crystal	symmetry	case	method	remark	electron affinity [eV]
GaAlSe$_3$	-	Ge dopant on a Ga site (GeGa) in a sheet, on 1 of 6 sublattice sites	HSE	doubtful	4.67
AlB2PAs2	Imm2	(100) surface, 5.3 Å film	HLE17	-	6.27
ZnAs$_2$F$_{12}$	P$\bar{1}$, triclinic	2D form, 1-layer slab	rVV10	-	6.77
AgZn$_2$GaO$_4$	I$\bar{4}$2m, tetragonal	(100) surface, 7.2 Å thick film	HISS	-	5.47